Crystal; Case; Functional; Remark; Reverse activation energy relative to the separately adsorbed products [eV]
reaction dmap* → CH3N(CH3)CH2C(CH3)O* + H* on Ni/Si-terminated NiSi(111) precovered with 10.4 O per nm²; 1.16 nm² cell, dmap: 1-dimethylamino-2-propoxide; optB88-vdW//rev-vdW-DF2; "the same calculation in rev-vdW-DF2 missed its lab check on clean surfaces' barriers; the surface itself rearranges; the layer rearranges into a lower form than its reference; the layer has a lower arrangement that the search missed; the search may have missed a lower arrangement of the layer; may include a further rebuilding of the surface"; 1.92
Si3H8* → SiH3SiHSiH3* + H* on Si-terminated C54-TiSi2(111) with 10.3 Cl/nm² preadsorbed; cell cross-section 1.36 nm^2; r²SCAN+rVV10//rev-vdW-DF2; "the same calculation in rev-vdW-DF2 missed its lab check on clean surfaces' barriers; the surface itself rearranges; the layer rearranges into a lower form than its reference; an adsorbed state may be short-lived; the layer rearranges into a higher form than its reference, and a lower one may exist; the layer has a lower arrangement that the search missed; counts from the reactant's rearranged layer; the top may be too high, as its layer is in a higher form than the reactant's; may include a further rebuilding of the surface"; 2.00